HSE06 ΔSCF on r2SCAN+rVV10 geometries predicts that a surface Zr atom (bonded to 6 O, and to N of the adsorbate; 1.3 Å below the adsorbate-free surface's top heavy atom; one of 2 alike) beside reacted SiMe3(NHSiMe3) (split into C3H9Si (on O) and C3H10NSi (on Zr)) on clean m-ZrO2(-111) (surface coverage 0.75 nm⁻²) (remark: its lab check passed, but had no case like this; its calibration, in a metal, may not carry over; other products may be lower; less sure for a transition metal in a compound) has a core-level Zr 3d5/2 binding energy (from the vacuum level of the adsorbate-free surface, calibrated to one measured line) of 186.71 eV.